When ThAl2 [P6/mmm] is calculated with r²SCAN+rVV10, the theoretical E<sub>g</sub> is 0.0 eV.
We ran DFT (PBE) on NiAg [P4/mmm] (remark: without LO-TO splitting) and found that its highest phonon wavenumber at q = 0 (without LO–TO splitting) is 222 cm-1.
We ran optB86b-vdW on perovskite-type Mn<sub>4</sub>C [Pm-3m] (-1% (111) biaxial strain) (remark: doubtful) and found that its DOS near E<sub>F</sub> (about ±0.2 eV) is 0.811 states/eV per atom, its spin polarization around the Fermi energy is 46.41 %, its largest atomic spin magnetic moment is 3.104 Bohr magnetons, its strain-induced change in total energy is 2.873 meV/atom and its average in-plane normal stress (+ tensile, − compressive) is -4.317 GPa.
We ran PBEsol+U on SrMgNi4O8 [I-4m2] (spins ferromagnetic) and found that its electron effective mass m* is 1.42 m₀.
We ran DFT (PBEsol) on Sr<sub>2</sub>TiRuO<sub>6</sub> [P4/mmm] (-2.25% (001) biaxial strain) and found that its lattice parameter a is 3.796 angstrom, its lattice constant c is 7.951 angstrom, its crystallographic density D<sub>x</sub> is 6.089 g/cm³, its mean nearest-neighbour distance is 2.068 angstrom, its shortest bond length from O to its first coordination sphere is 1.898 angstrom and its longest O–neighbour distance in the first coordination sphere is 2.014 angstrom.
We ran PET-OMat-S (machine-learned potential) on MoWO<sub>6</sub> [P4mm] (-3.6% axial strain along [110] at fixed cross-section) and found that its strain-induced change in total energy is 31.18 meV/atom and its stress along the uniaxial loading direction (positive for tension) is -19.99 GPa.
We ran PET-OMat-S+D3(BJ) (machine-learned potential) on Cs4NaLiSb2Cl12 [I4/mmm] and found that its mean atomic volume is 30 Å^3/atom.
We ran DFT (PBE) on YAu<sub>2</sub> [I4/mmm] and found that its DOS near E<sub>F</sub> (about ±0.2 eV) is 0.379 states/eV per atom, its average band velocity magnitude at E<sub>F</sub> is 6.315 10⁵ m/s, its directionally averaged bare plasma frequency is 4.755 eV, its free-carrier plasma energy in the ab plane is 4.640 eV, its c-axis unscreened plasma energy is 4.977 eV and its bulk resistivity × MFP, directional mean is 16.03 10⁻¹⁶ Ω m².
When TiMoCSn [Pmm2] (6 GPa) is calculated with DFT (PBEsol), the lattice parameter a is 2.950 angstrom, the lattice parameter b is 2.980 angstrom, the lattice constant c is 7.456 angstrom, the crystallographic density D<sub>x</sub> is 6.955 g/cm³, the mean nearest-neighbour distance is 2.187 angstrom and the shortest bond length from Mo to its first coordination sphere is 1.956 angstrom.
We ran PBE+SOC on zirconium disilicide [I4/mmm] and found that its softest optical mode frequency at q = 0 (negative if unstable) is 165.7 cm-1.
When fluorite-type platinum dialuminide (using the PtGa<sub>2</sub> cell parameters) is calculated with DFT (PBEsol), the compression modulus is 130 GPa.
We ran AM05 on Sc<sub>3</sub>Al<sub>2</sub>BN<sub>6</sub> [P3m1] and found that its electron effective mass m* is 0.73 m₀.